DFT results

Ti6InBi (Pm-3), neutral Ti-on-In antisite, 32-atom cell, from the pure elements by BEEF-vdW (remark: doubtful: it includes the strain energy of another functional's geometry) → defect formation energy 0.1 eV
As3 Ga4 P1 (P3m1), neutral phosphorus-on-gallium antisite defect (P(Ga)) (site 6 of 8), 48-atom simulation cell, with respect to the elemental phases by DFT-HSE06 (remark: doubtful: it includes the strain energy of another functional's geometry) → defect formation energy 3.0 eV
Ag5 Ca2 Zn5 (Pmmm), neutral calcium-site vacancy (V(Ca)) (next to 6 Ag and 12 Zn), 24-atom simulation cell, with respect to the elemental phases by r2SCAN+rVV10 → defect formation energy 2.6 eV
Al2 Mg1 Pd1 Pt2 Zr3 (Cm), neutral aluminum-site vacancy (V(Al)), 27-atom simulation cell, with respect to the elemental phases by DFT-r2SCAN → defect formation energy 2.5 eV
Pt5 Se8 Te2 (P-3m1), neutral selenium-on-platinum antisite defect (Se(Pt)) (site 1 of 3), 45-atom simulation cell, with respect to the elemental phases by HSE06+D3(BJ) (remark: doubtful: it includes the strain energy of another functional's geometry) → defect formation energy 1.7 eV
KCrS2 (R3m), neutral S vacancy (site 2 of 2), 28-atom cell, from the pure elements by DFT-PBEsol → defect formation energy 3.5 eV
Mn1 Ni1 O6 Sc2 (P2_1/c), neutral oxygen-site vacancy (V(O)) (site 2 of 3), 40-atom simulation cell, with respect to the elemental phases by DFT-PBEsol (remark: not the ground state) → defect formation energy 3.8 eV
As2 Cu2 Hf1 (P-3m1), neutral copper-on-hafnium antisite defect (Cu(Hf)), 30-atom simulation cell, with respect to the elemental phases by DFT-r2SCAN → defect formation energy 3.5 eV
Fe1 Hf2 Ir1 (P4/mmm), neutral iron-site vacancy (V(Fe)), 32-atom simulation cell, with respect to the elemental phases by MACE-MPA-0 (machine-learned potential) → defect formation energy 1.0 eV
C1 Fe2 Ge2 La1 Y1 (Cm), neutral interstitial hydrogen (H(i)), 28-atom simulation cell, with respect to the elemental phases by DFT-r2SCAN → defect formation energy -0.1 eV
Cd1 Pb2 Se2 Te1 (Immm), neutral tellurium-site vacancy (V(Te)), 30-atom simulation cell, with respect to the elemental phases by DFT-r2SCAN → defect formation energy 2.2 eV
BaSr5Mg4 (P4/mmm), neutral Sr vacancy (site 1 of 3), 40-atom cell, from the pure elements by DFT-r2SCAN (remark: doubtful) → defect formation energy 1.5 eV
YScAs2O8 (I-4m2), neutral As-on-Sc antisite, 48-atom cell, from the pure elements by DFT-PBEsol → defect formation energy 7.7 eV
As1 Ga3 In2 P4 (Imm2), neutral phosphorus-site vacancy (V(P)) (site 2 of 4), 30-atom simulation cell, with respect to the elemental phases by DFT-PBEsol → defect formation energy 2.2 eV
Mg3HgZn2Te6 (P3m1), neutral Te vacancy (site 3 of 6), 36-atom cell, from the pure elements by DFT-HSE06 (remark: doubtful: it includes the strain energy of another functional's geometry) → defect formation energy 3.7 eV
Au4 Cu1 Pd3 (C2/m), neutral gold-site vacancy (V(Au)) (next to 4 Au, 3 Cu and 5 Pd), 32-atom simulation cell, with respect to the elemental phases by SCAN+rVV10 (remark: doubtful: it includes the strain energy of another functional's geometry) → defect formation energy 1.6 eV